Computed values

r2SCAN run on single interstitial Y atom in a-Si4O5N2, charge +1, mean over cells' lowest sites (remark: a learned potential made the glass) finished: net atomic charge of Y from Bader analysis = 2.28 e, spin moment of the whole cell (N↑ − N↓) = 0 μB
r2SCAN run on interstitial Y atom in amorphous hydrogenated silicon carbonitride, a-SiCN:H, containing 39 at.% H, charge +1, mean over cells (remark: the glass is a bond-switching model) finished: q_Bader(Y) at the migration saddle = 1.89 e, total spin moment at the transition state (TS) of the hop = 0 μB, nearest-neighbour distance of Y at the migration saddle point = 1.99 Å, E_strain(TS) of the amorphous host, migration = 5.15 eV